Q: What does TASK give for C_O near the a-HfO2/a-InGaZn4O7 interface (0.2 Å deep in a-HfO2, measured from interface 1) (remark: one site in one model; includes a wider rearrangement of the stack; the same calculation in HSE06 missed its lab check)?
A: The +4/0 CTL referenced to the VBM of amorphous InGaZn4O7 is 2.20 eV.

Q: What does r2SCAN give for substitutional carbon (C_O) with additional hydrogen near the a-Al2O3/a-InGaZn4O7 heterointerface (1.9 Å deep in a-InGaZn4O7, measured from interface 1) (remark: one site in one model; a metastable level in HSE06; the glass itself may hold the carrier; the passivant doesn't stay bonded at the defect; includes a wider rearrangement of the stack; the same calculation in HSE06 missed its lab check)?
A: The +4/+3 CTL referenced to the VBM of amorphous InGaZn4O7 is 0.50 eV and the +1/0 CTL referenced to the VBM of amorphous InGaZn4O7 is 0.69 eV.